Calculated properties

MACE-MPA-0 (machine-learned potential) run on Cd5MgS4Te2 [P3m1, No. 156] finished: ΔE_f = -0.68 eV atom⁻¹